Simulation summary

amorphous InGaZnO<sub>4</sub> generated with a cooling rate of 270 K/ps, O atom (bonded to 1 In, 2 Ga and 1 Zn at 1.82 to 2.21 Å), quenched sample no. 7, free of defects
functional: DFT (r2SCAN)
remark: such values missed their lab check; a learned potential made the glass
C_Q(¹⁷O): 3.52 MHz
EFG tensor asymmetry: 0.88

amorphous InGaO_x (In/Ga = 3/1), O atom (bonded to 3 In and 1 Ga at 2.07 to 2.26 Å), quenched sample no. 2, free of defects
functional: r²SCAN with semicore states
remark: such values missed their lab check; a learned potential made the glass
C_Q(¹⁷O): -2.30 MHz

amorphous In-Ga-Zn oxide (In:Ga:Zn = 1:3:2), O atom (bonded to 1 In, 2 Ga and 1 Zn; to 2 Ga and 1 Zn without the defect; 3.67 Å from the defect) at an O vacancy holding two H (charge 0; as two H on metals; the missing O was bonded to 2 In, 1 Ga and 1 Zn; nearest metals In at 1.6 Å, Ga at 1.8 Å, Zn at 2.7 Å, In at 3.3 Å and Ga at 3.8 Å)
functional: LAK on r²SCAN geometries
remark: such values missed their lab check; a learned potential made the glass; the structure isn't a minimum in HSE06; includes a lasting rearrangement of the glass
C_Q(¹⁷O): 2.75 MHz

a-In–Ga–Zn–O with cation ratio In:Ga:Zn = 1:1:2, O atom (bonded to 2 In, 1 Ga and 1 Zn at 1.85 to 2.44 Å), quenched sample no. 1, free of defects
functional: DFT (r2SCAN)
remark: such values missed their lab check; a learned potential made the glass
C_Q(¹⁷O): -2.29 MHz
EFG tensor asymmetry: 0.64